First-principles data

K2TeCl6(10-2) surface (space group P21/c) was studied in r2SCAN+rVV10, where its ionization potential equals 6.56 eV.